crystal, symmetry, case, functional, remark, result
pair of neighboring S vacancies in the same atomic plane of a freestanding GaS monolayer, -, -, r²SCAN+rVV10, not checked against measurements, association energy for neutral defects (positive if bound) 0.05 eV
vacancy of S beside a vacancy of S across the layer in free-standing monolayer 2H-MoS2, -, -, r²SCAN+rVV10, not checked against measurements, association energy for neutral defects (positive if bound) 0.09 eV
copper dialuminide, "I4/mcm, #140", Cu_Al–V_Al defect complex, RPBE, not checked against measurements, association energy for Al vacancy and Cu on Al's site (positive if bound) 0.10 eV
in-plane S divacancy in free-standing monolayer 2H-WS₂, -, -, rev-vdW-DF2, not checked against measurements, association energy for neutral defects (positive if bound) 0.01 eV
iridium, "Fm3̄m, #225", V_Ir–V_Ir divacancy, DFT (r2SCAN), not checked against measurements, association energy for 2 × Ir vacancy (positive if bound) 0.01 eV
Al₃Ni₂, "P3̄m1, #164", V_Ni–V_Al complex, DFT (r2SCAN), not checked against measurements, association energy for Al vacancy and Ni vacancy (positive if bound) 0.70 eV
LaAl₂, "Fd3̄m, #227", La_Al–V_Al defect complex, RPBE, not checked against measurements, association energy for Al vacancy and La on Al's site (positive if bound) 0.65 eV
dinickel silicide, "Pnma, #62", V_Ni–V_Si complex, DFT (PBEsol), not checked against measurements, association energy for Si vacancy and Ni vacancy (positive if bound) 0.06 eV
HfAl₃, "I4/mmm, #139", "V_Al–V_Hf complex, tetragonal D0_22-ordered, space group I4/mmm (No. 139)", DFT (r2SCAN), not checked against measurements, association energy for Al vacancy and Hf vacancy (positive if bound) 0.40 eV
Al3Ni, Pnma, Ni on Al's site paired with one Al vacancy, RPBE, not checked against measurements; its lowest form is Ni vacancy plus 2 × Ni on Al's site, association energy for Ni vacancy and 2 × Ni on Al's site (positive if bound) 0.79 eV
copper, "Fm3̄m, #225", V_Cu–V_Cu divacancy, DFT (r2SCAN), not checked against measurements, association energy for 2 × Cu vacancy (positive if bound) 0.04 eV
Al3Zr, I4/mmm, "Al on Zr's site paired with one Zr vacancy, D023 structure", DFT (r2SCAN), not checked against measurements, association energy for Zr vacancy and Al on Zr's site (positive if bound) 0.08 eV